Computed values

Calculations on sodium plumbite (Pbcn, orthorhombic) with r2SCAN+rVV10 yield a bulk modulus K of 38 GPa. With r2SCAN+U, we obtain for iron cobaltite (Imma, orthorhombic) a bulk modulus K of 186 GPa. Calculations on Sc3SbSe2 (C2/c, monoclinic) with r2SCAN+rVV10 yield a bulk modulus K of 82 GPa. Calculations on Hf5Zr2N2 (C2/m, monoclinic) with r2SCAN yield a bulk modulus K of 142 GPa. With r2SCAN, we obtain for La2Ni2Zn (Immm, orthorhombic) a bulk modulus K of 74 GPa. Calculations on Hf4NbC4 (I4/m, tetragonal) with r2SCAN yield a bulk modulus K of 213 GPa. Calculations on Ga2Ge2O7 (C2/c, monoclinic) with r2SCAN yield a bulk modulus K of 105 GPa. Calculations on Fe5Ir7 (Cmmm, orthorhombic) with r2SCAN yield a bulk modulus K of 263 GPa. With r2SCAN, we obtain for Ta3NbW (C2/m, monoclinic) a bulk modulus K of 216 GPa. With r2SCAN+rVV10, we obtain for anticotunnite cesium selenide a bulk modulus K of 14 GPa. Calculations on MgFeGe (P4/nmm) with r2SCAN yield a bulk modulus K of 87 GPa. Calculations on Ti5Ge3 (P6_3/mcm, hexagonal) with r2SCAN yield a bulk modulus K of 139 GPa.